Calculated properties

compound & space group & system & method & density of states within about 0.4 eV of the Fermi level [states/eV per atom] \\
\hline
Ti$_{3}$Sn & Pm-3m & Cr atom occupying a Sn lattice site, 1 in 8 & LAK & 1.191 \\